{"compound": "C19H11F3FeO4", "space_group": "P-1", "method": "r2SCAN+rVV10", "principal component of the electric field gradient at the iron site [×10²¹ V/m²]": 10.4, "η of the EFG at Fe": 0.77}
{"compound": "RaPbI4", "space_group": "C2/m", "method": "r2SCAN shifted to the HSE06 gap + spin-orbit coupling", "long-wavelength refractive index": 2.16, "ε∞": 4.67, "refractive index at 589 nm": 2.33, "birefringence in the long-wavelength limit": 0.094, "optical anisotropy Δn (589 nm)": 0.139, "Abbe number": 7.6}
{"compound": "Y3Ru2Ag", "space_group": "P4/mmm", "method": "DFT-r2SCAN", "absorption cross section per particle volume (C_abs/V) for a small sphere immersed in water, 400 to 700 nm [μm²/μm³]": 21, "absorption cross section per particle volume (C_abs/V) for a small sphere immersed in water, 700 to 1350 nm [μm²/μm³]": 6.2}
{"compound": "Cs4FeO3", "space_group": "P-1", "method": "r2SCAN+U+rVV10", "cesium 5p occupation number per atom": 5.9, "occupied Cs 5p band center relative to the valence band maximum [eV]": -9.02, "iron 3d occupation number per atom": 6.1, "occupied Fe 3d band center relative to the valence band maximum [eV]": -3.21, "oxygen 2p occupation number per atom": 5.3, "occupied O 2p band center relative to the valence band maximum [eV]": -1.82}
{"compound": "Hf2RhAl3", "space_group": "R-3m", "method": "DFT-r2SCAN", "Hf 5d partial density of states at the Fermi level per eV per Hf atom": 1.14, "Rh 4d partial density of states at the Fermi level per eV per Rh atom": 0.51, "Al 3p partial density of states at the Fermi level per eV per Al atom": 0.20}
{"compound": "NiCrV4O12", "space_group": "P1", "method": "r2SCAN+U", "average Bader volume of Ni [Å³]": 9.1, "average Bader volume of Cr [Å³]": 7.8, "average Bader volume of V [Å³]": 7.6, "average Bader volume of O [Å³]": 15.3}
{"compound": "Ti8Mo2Os", "space_group": "C2/m", "method": "DFT-r2SCAN", "E_f [eV per atom]": -0.2}
{"compound": "NaHg(SO4)F", "space_group": "C2/c", "method": "DFT-r2SCAN", "E_hull [meV atom⁻¹]": 30, "cohesive energy of the solid [eV per atom]": 3.65, "density ρ [g/cm^3]": 5.05, "energy of formation including the spin-orbit interaction [eV per atom]": -1.555}
{"compound": "CaScAu2Si2", "space_group": "P-6m2", "method": "DFT-r2SCAN", "CIELAB lightness": 73, "colour parameter a*": -2, "CIELAB b* (+ yellow, − blue)": -3, "C*": 3}
{"compound": "Ca12Be17O29", "space_group": "F-43m", "method": "DFT-r2SCAN", "mean Bader charge on calcium atoms [e]": 1.59, "mean Bader charge on beryllium atoms [e]": 1.75, "mean Bader charge on oxygen atoms [e]": -1.68}
{"compound": "Sr3W2O9", "space_group": "C2/c", "method": "r2SCAN shifted to the HSE06 gap", "direct absorption edge (α = 1 μm⁻¹) [eV]": 4.53, "computed absorption onset energy minus bandgap [eV]": 0.21, "direct absorption edge (α = 10 μm⁻¹) [eV]": 5.03, "direct absorption coefficient at 589 nm [per μm]": 0.00, "ideal solar cell efficiency η (thickness L = 0.5 μm, direct absorption) [%]": 0.0}
{"compound": "monoclinic UMo5O16", "method": "r2SCAN+U", "DOS effective mass md* of the conduction band [m0]": 15, "effective density of states in the conduction band at 300 K [cm^-3]": 1.5e+21, "energy of the next same-spin conduction band above the lowest conduction band [eV]": 0.28, "hole effective mass mp* [m0]": 7.4, "effective hole mass for density of states calculations [m0]": 8.8, "Nv at 300 K [cm^-3]": 6.6e+20}
{"compound": "ZnInVF6", "space_group": "C2", "method": "r2SCAN+U", "logarithmic derivative of the magnetic moment with respect to volume": 0.00, "bulk modulus (K) [GPa]": 33.9}
{"compound": "MgMnSnF6", "space_group": "P312", "method": "r2SCAN+U", "effective mass of holes in the a–b plane [m0]": 2.3, "hole effective mass along the c axis [m0]": 1.7}
{"compound": "TiNbVSn", "space_group": "F-43m", "method": "DFT-r2SCAN", "CIELAB lightness": 77, "colour parameter a*": 0.00, "CIELAB b* (+ yellow, − blue)": -7, "C*": 7}
{"compound": "CoPdCu", "space_group": "P4/nmm", "method": "DFT-r2SCAN", "magnetisation μ0M [T]": 0.66, "degree of spin polarisation at the Fermi energy [%]": -65}